{"compound": "wurtzite ZnO", "space_group": "P63mc", "system": "at 4 GPa", "method": "LDA", "theoretical E_g (direct) [eV]": 0.786, "expt.": "ZnO (P63mc) at ambient pressure: band gap 3.37 eV (300 K)"}